HfN (P63/mmc) | DFT-PBE (remark: doubtful: it includes the strain energy of another functional's geometry) | enthalpy of formation: -1.86 eV/atom; vs measured: HfN (cubic, Fm-3m): formation enthalpy -88.24 kcal/mol
BiSbTe3 (R-3m), sheet, 2 layers | DFT (LDA) | EA: 4.64 eV
marcasite-type RuAs₂, Ir_Ru, substituted fraction x = 1/8 | DFT (r2SCAN) (remark: doubtful: the moment doesn't fit the electron count, so bands are partly filled on this k-mesh) | total magnetization of the cell: 0.556 μ_B | maximum atom-resolved spin moment: 0.123 μ_B
(010)-oriented TiWGa₆ surface (C2/m), 7.6 Å thick film | DFT-PBE | mean density of states in a window of roughly ±0.2 eV centred on E_F: 0.628 states/eV per atom